Computed values

formula	space group	functional	result
Gd<sub>2</sub>Rh<sub>4</sub>CdPb	P4/mmm, No. 123	DFT-r2SCAN	density ρ 11.72 g cm⁻³; ΔE vs. competing phases 13 meV per atom; cohesive energy of the solid 4.79 eV/atom; density of states at the Fermi level 0.38 per eV per atom
EuB<sub>2</sub>O<sub>2</sub>F<sub>4</sub>	P1, No. 1	DFT-r2SCAN	mean atomic volume 11.3 Å³/atom
KCrF3	I4/mcm	r2SCAN+U	theoretical E<sub>g</sub>^dir 1.98 eV
ThRhBi	F-43m, No. 216	DFT-PBE	theoretical band gap 0.33 eV
lithium vanadium fluorophosphate (LiV(PO<sub>4</sub>)F)	P-1, No. 2	r2SCAN+U	relative volume increase over the lattice with all lithium extracted 7.6 %; mean deinsertion voltage from the starting composition to the Li-free host 3.82 V; binding energy averaged over all Li atoms in the crystal 3.82 eV/atom; ΔE vs. competing phases (all Li extracted) -3 meV per atom; energy above hull (E<sub>hull</sub>) of the Li-free host framework -3 meV per atom
Sc<sub>2</sub>Fe<sub>4</sub>Co<sub>7</sub>	R-3m, No. 166	DFT-PBE	total magnetic moment per atom 1.49 Bohr magnetons per atom
MgAl<sub>2</sub>Sb<sub>2</sub>Te	Imm2, No. 44	HSEsol	mean atomic volume 30.2 Å³/atom
Sr<sub>3</sub>Ir<sub>2</sub>O<sub>9</sub>	R-3m, No. 166	DFT-r2SCAN	largest local moment 0.93 μB; magnetization 0.00 T; min(E<sub>non</sub>-FM) − E<sub>FM</sub> -155 meV per magnetic atom
TcRhGeAs	Pmc2<sub>1</sub>, No. 26	DFT-PBEsol	density ρ 9.68 g cm⁻³; density of states at the Fermi level 0.95 per eV per atom
Rb2TlInH4	C2/m	DFT-r2SCAN	mean atomic volume 24.0 Å³/atom
FeCrO4(OH)	P-1	r2SCAN+U	density ρ 3.36 g cm⁻³; ΔE vs. competing phases -30 meV per atom
Sr<sub>2</sub>CrCl<sub>6</sub>	P-1, No. 2	r2SCAN+rVV10	density ρ 2.99 g cm⁻³; cohesive energy of the solid 4.11 eV/atom